[r2SCAN meta-GGA] SnHgCu2SSe3 (Cm), -1% uniaxial strain along [001]: mean atomic volume = 23.8 Å3/atom
[DFT-LDA] Bi2Au2O2SSe (P4mm): mean atomic volume = 17.5 Å3/atom